DFT results

compound, space group, functional, result
Pd2GeSi, Pmc21, r²SCAN, "absorption cross section per particle volume (C_abs/V) for a small sphere immersed in water, 400 to 700 nm 14 μm²/μm³; absorption cross section per particle volume (C_abs/V) for a small sphere immersed in water, 700 to 1350 nm 6.8 μm²/μm³"
CsRb(BH4)2, #166, r²SCAN, average Bader charge of Cs 0.86 e; average Bader charge of Rb 0.87 e; average Bader charge of B 1.80 e; average Bader charge of H -0.67 e
Tl2HfSb2O6, #12, r2SCAN+rVV10, shortest Sb–O distance 1.94 Å; shortest Hf–O distance 2.09 Å; shortest Tl–O distance 2.61 Å
BaBiSe3, #19, r2SCAN+rVV10, me* 0.65 m₀
HgZn2TeO6, #15, r²SCAN, 5d orbital population per Hg atom (occupied states) 9.9; DOS-weighted average of E − E_VBM over occupied Hg 5d states -5.23 eV; 3d orbital population per Zn atom (occupied states) 9.9; DOS-weighted average of E − E_VBM over occupied Zn 3d states -4.60 eV; 5s orbital population per Te atom (occupied states) 0.7; DOS-weighted average of E − E_VBM over occupied Te 5s states -9.95 eV
BaGa2Te4, #97, r2SCAN+rVV10, formation energy relative to the convex hull 7 meV per atom; cohesive energy (E_coh) 3.54 eV/atom; volumetric mass density 5.37 g cm⁻³; SOC-corrected formation energy -0.918 eV/atom
SrMgCuZn2, #44, r²SCAN, DOS(EF) 0.54 per eV per atom
Fe(CO3)(SO4), #2, r2SCAN+U+rVV10, elastic constant C11 43.0 GPa; elastic constant C12 7.4 GPa; elastic constant C13 17.1 GPa; elastic constant C22 119 GPa; elastic constant C23 7.8 GPa; elastic constant C33 39.3 GPa